Simulation summary

MS2 predicts that TiSn2SiO8 (P3m1) (remark: doubtful: it includes the strain energy of another functional's geometry) has a formation energy from the elements of -2.03 eV per atom.